1. Ge5Si7 (P3m1), -2% uniaxial strain along [1-100]: DFT (PBEsol) ⟨ε_⊥⟩ 0.430 %
2. Fe2Co2PtNi3 (P4mm), -2% uniaxial strain along [001]: DFT (PBE) ⟨ε_⊥⟩ 0.766 %
3. ZrTiN2 (P4/mmm), -0.5% uniaxial strain along [001]: DFT (PBE) ⟨ε_⊥⟩ 0.105 %
4. ScTaPd6 (P4/mmm), -1.5% uniaxial strain along [110]: DFT (PBEsol) ⟨ε_⊥⟩ 0.421 %
5. FePtNi6 (P4/mmm), -1.5% uniaxial strain along [001]: DFT (PBE) ⟨ε_⊥⟩ 0.573 %
6. W2S3Se (P3m1), +3% uniaxial strain along [11-20]: PBE+D3(BJ) ⟨ε_⊥⟩ -0.520 %
7. Y3Sc3InN7 (R3m), -1.5% uniaxial strain along [0001]: DFT (PBE) ⟨ε_⊥⟩ 0.303 %
8. GaAl3O6 (R3), -1% uniaxial strain along [0001]: DFT (PBE) ⟨ε_⊥⟩ 0.195 %
9. Y2PdInSn4 (P4/mmm), -3% uniaxial strain along [110]: DFT (PBEsol) ⟨ε_⊥⟩ 1.020 %
10. WIrO6 (P4/mmm), -1.2% uniaxial strain along [001]: DFT (r2SCAN) ⟨ε_⊥⟩ 0.106 %
11. Sn3S2Se (P-3m1), +1% uniaxial strain along [11-20]: DFT (PBEsol) ⟨ε_⊥⟩ -0.331 %
12. CaAl2Ge2 (P-3m1), -0.8% uniaxial strain along [0001]: DFT (PBE) ⟨ε_⊥⟩ 0.139 %
13. ZrTa2 (I4/mmm), -3% uniaxial strain along [001]: DFT (PBEsol) ⟨ε_⊥⟩ 1.076 %
14. Ti3VO8 (P-4m2), +1.5% uniaxial strain along [001]: DFT (PBE) ⟨ε_⊥⟩ -0.430 %
15. proustite silver thioarsenite, -3% uniaxial strain along [0001]: DFT (PBEsol) ⟨ε_⊥⟩ 1.011 %
16. HfSnS2Se2 (P3m1), -2.25% uniaxial strain along [11-20]: r2SCAN+D3(BJ) ⟨ε_⊥⟩ 0.474 %
17. magnesium niobate (P-42_1m), +0.75% uniaxial strain along [110]: DFT (PBE) ⟨ε_⊥⟩ -0.117 %
18. Fe2SeTe (P4/nmm), +2% uniaxial strain along [110]: PBE+D3(BJ) ⟨ε_⊥⟩ -0.544 %
19. CdZnSeTe (P3m1), -1.5% uniaxial strain along [1-100]: DFT (PBE) ⟨ε_⊥⟩ 0.456 %
20. HfTi3N4 (R-3m), +2% uniaxial strain along [0001]: DFT (r2SCAN) ⟨ε_⊥⟩ -0.517 %
21. Cd4SnSiO8 (I-4), -1.5% uniaxial strain along [001]: DFT (PBEsol) ⟨ε_⊥⟩ 0.593 %
22. CoNiTe2 (P-3m1), +1% uniaxial strain along [0001]: DFT (PBE) ⟨ε_⊥⟩ -0.295 %
23. CsCl-type CuZr, +0.8% uniaxial strain along [110]: DFT (PBEsol) (remark: doubtful) ⟨ε_⊥⟩ -0.397 %
24. Mg6ZnO7 (R-3m), +0.8% uniaxial strain along [0001]: DFT (PBE) ⟨ε_⊥⟩ -0.130 %
25. Hf2CN (R-3m), +3% uniaxial strain along [0001]: DFT (LDA) ⟨ε_⊥⟩ -0.671 %
26. B5P3As2 (R3m), -3% uniaxial strain along [0001]: DFT (PBEsol) ⟨ε_⊥⟩ 0.343 %
27. rutile germanium dioxide, -3.6% uniaxial strain along [001]: DFT (PBEsol) ⟨ε_⊥⟩ 1.341 %
28. EuGeN2 (P3m1), +1.2% uniaxial strain along [1-100]: DFT (PBEsol) ⟨ε_⊥⟩ -0.427 %
29. cobalt(II) selenide (P6_3/mmc), -1.2% uniaxial strain along [0001]: DFT (PBEsol) ⟨ε_⊥⟩ 0.374 %
30. Ta3Nb2VN6 (P-6), +0.5% uniaxial strain along [0001]: DFT (PBE) ⟨ε_⊥⟩ -0.095 %
31. Sr3ZrTi2O9 (P-3m1), -3% uniaxial strain along [0001]: DFT (LDA) ⟨ε_⊥⟩ 0.867 %
32. Ga2AlN3 (P3m1), -1% uniaxial strain along [11-20]: DFT (PBEsol) ⟨ε_⊥⟩ 0.244 %